{"formula": "clean Mo(110) surface versus an a-SiO2 surface with 4.1 OH groups per nm²", "case": "initial uptake of HfCl4 after the inhibitor pyridine (100 Pa; a full layer wherever it stays), precursor gas at 10 Pa", "xc": "transition-state theory on rev-vdW-DF2//r2SCAN+rVV10 (no better than guessing on published processes)", "remark": "this method missed its lab check on sticking probabilities; first steps on ideal surfaces, not a film's selectivity; one patch of a glass that a learned potential made; the limits are for a further step that takes 1 s or no time; the slab has a lower form; this approach missed its lab check on selectivity", "log10 uptake-rate ratio, Mo(110) over SiO2, at 150 °C (lower bound)": -15.0, "log10 uptake-rate ratio, Mo(110) over SiO2, at 250 °C (lower bound)": -14.8, "log10 uptake-rate ratio, Mo(110) over SiO2, at 350 °C (lower bound)": -14.5, "upper estimate of log10 of the uptake rate on Mo(110) relative to SiO2 at 150 °C": -11.6, "upper estimate of log10 of the uptake rate on Mo(110) relative to SiO2 at 250 °C": -9.8, "upper estimate of log10 of the uptake rate on Mo(110) relative to SiO2 at 350 °C": -8.2}